DFT results

Within r²SCAN+rVV10, the α-cristobalite SiO2(101) surface, reconstructed and NH2-decorated, after 3.7 HCl/nm² have adsorbed (lateral cell area of 1.63 nm²) (remark: the surface is metastable, as it has a lower form) is found to have a mean net atomic charge (Bader) of added H with 1 N neighbours of 0.50 e and an average H–N bond length of added H bonded to 1 N of 1.052 Å. Within r²SCAN+rVV10, initially bare Si0.5Ge0.5(100)-p(2×2) with buckled dimers after adsorption of 9.8 Cl per nm² (lateral cell area of 1.23 nm²) (remark: a rebuilt layer, which a real surface needn't reach; one random arrangement of the alloy) is found to have a mean net atomic charge (Bader) of added Cl with 1 Si neighbours of -0.76 e and an average Cl–Si bond length of added Cl bonded to 1 Si of 2.057 Å.